formula	symmetry	method	volume-normalized absorption cross section of a small nanosphere in water (400–700 nm) [μm²/μm³]	volume-normalized absorption cross section of a small nanosphere in water (700–1350 nm) [μm²/μm³]
HfTaNiP	P21/m	DFT (r2SCAN)	12	5.9